First-principles data

P-3m1 SiTe2(01-11) on Fm-3m CaO(100) by r2SCAN+rVV10 => shortest interatomic distance across the interface 3.25 Å, interface dipole potential 0.30 eV
GdSi on Si(110), with interfacial Se by r2SCAN with HSE06 band edges (remark: this method failed its lab check; 4f levels left out) => electron barrier height 0.47 eV, hole barrier height 0.65 eV
Nb2O5(100)/CaPdF6(01-12) stack by r2SCAN+rVV10 => work of separation (WoS) 0.94 J m-2, shortest interatomic distance across the interface 2.18 Å, interface dipole potential -0.25 eV
SbI3/PbFI van der Waals heterostructure by HSE06 with r2SCAN's spin-orbit shift => theoretical band gap of PbFI 2.774 eV, theoretical band gap of SbI3 2.416 eV
SrPd2(111)/LaCd(111) stack by r2SCAN+rVV10 => work of separation (WoS) 2.68 J m-2, shortest interatomic distance across the interface 2.92 Å, work function difference (SrPd2 minus LaCd) 0.42 eV
Fe(100)/PdAs2(100) stack by r2SCAN+rVV10 => work of separation (WoS) 2.61 J m-2, shortest interatomic distance across the interface 2.37 Å, work function difference (Fe minus PdAs2) -1.25 eV
As2Te3(001)/Cu2CdGeS4(010) stack by r2SCAN+rVV10 => work of separation (WoS) 0.28 J m-2, shortest interatomic distance across the interface 2.46 Å, interface dipole potential -0.08 eV
Li(100) deposited on monoclinic HfZrO4(001) [ferroelectric hafnia (100)] by r2SCAN+rVV10 with HSE06 band edges (remark: this method failed a lab check: a barrier's change between two metals on one substrate) => electron barrier height 0.81 eV, hole barrier height 4.91 eV
Im-3m Nb(110) on P63/mmc Sm(0001) by r2SCAN+rVV10 => work of separation (WoS) 2.92 J m-2, shortest interatomic distance across the interface 2.90 Å, work function difference (Nb minus Sm) 1.35 eV
FeNi3(111) deposited on LiNbO2(0001) by r2SCAN+rVV10 with HSE06 band edges (remark: this method failed a lab check: a barrier's change between two metals on one substrate) => electron barrier height 2.21 eV, hole barrier height 0.15 eV
CeO2(111)/InGaO3(0001) stack by r2SCAN+rVV10 => work of separation (WoS) 1.28 J m-2, shortest interatomic distance across the interface 1.87 Å, interface dipole potential -0.43 eV
Cmce Ga(100) on Pnma GeS(100) by r2SCAN+rVV10 (remark: this method failed a lab check: work of separation) => work of separation (WoS) 0.55 J m-2
AlInP2(100) [zincblende (110)] covered by MgGeAs2(110) by r2SCAN+rVV10 with HSE06 band edges (remark: not checked against measurements) => hole barrier from MgGeAs2 into AlInP2 0.36 eV, electron barrier from AlInP2 into MgGeAs2 -0.32 eV
Hf(0001)/Ba4Sb2O(001) stack by r2SCAN+rVV10 (remark: this method failed a lab check: work of separation) => work of separation (WoS) 1.34 J m-2
Cr(100) deposited on FeP2(101) by r2SCAN+rVV10 with HSE06 band edges (remark: this method failed a lab check: a barrier's change between two metals on one substrate) => electron barrier height 0.71 eV, hole barrier height 0.90 eV
B-doped TiC(111)/4H-SiC(000-1) interface (B on Si site), 3.05×10¹⁴/cm² by HSE (remark: a lone dopant may differ; an idealized interface; the same calculation in r2SCAN failed its lab check on Si and Ge) => relative energy of the dopant on a bulk-like Si site in 4H-SiC, referenced to the main interface site 1.92 eV, energy difference with respect to the main interface site for an impurity on an Si lattice site in the fourth atomic plane of the 4H polytype of SiC 0.62 eV, E(X_Si, second atomic layer, 4H-SiC) − E(main interface site) 0.00 eV